DFT results

Formula & Space group & Case & Functional & Result & measured \\
\hline
Ag3AsS4(100) & Pmn21, No. 31 & 3.9 Å film & MS0 & calculated smallest direct gap 2.090 eV & - \\
MgZn2Te3 & I-4m2 & (100) surface, 4.4 Å film & HSE06 & calculated smallest direct gap 3.199 eV & - \\
Mo2SSe2Te & Cm & sheet, 2 layers & HISS & calculated smallest direct gap 1.741 eV; hole mass (harmonic mean over directions) 0.569 m_e & - \\
Bi2O3(010) & Pbcn, No. 60 & 10.4 Å film & HISS & calculated smallest direct gap 4.063 eV & bulk Bi2O3 (β, tetragonal, P-421c): band gap = 2.58 eV \\
Tl2BeSiTe4(100) & I-42m, No. 121 & 12.5 Å film & HISS+SOC & calculated smallest direct gap 0.902 eV & - \\
Zn2Ag2TeO6(010) & C2/m, No. 12 & 13.8 Å film & PBEsol & calculated smallest direct gap 0.794 eV & - \\
GaIn2P2Sb(010) & Imm2, No. 44 & 12.5 Å film & r²SCAN+D3(BJ) & calculated smallest direct gap 1.089 eV & - \\
InAlAsSb & Pmn21 & (110) surface, 7.5 Å film & LDA & calculated smallest direct gap 1.206 eV & - \\
Zn2OS & I-42d & - & HSE06 & calculated smallest direct gap 2.481 eV & - \\
Sr4HgPb2 & R-3m & - & HSE06 & calculated smallest direct gap 0.505 eV; hole mass (harmonic mean over directions) 0.159 m_e & - \\
TaGaO4(001) & C2/m, No. 12 & 6.4 Å film & SOGGA & calculated smallest direct gap 4.082 eV & - \\
Al3AsSb2 & I-4m2 & (100) surface, 6.4 Å film & r²SCAN+rVV10 & calculated smallest direct gap 0.631 eV & - \\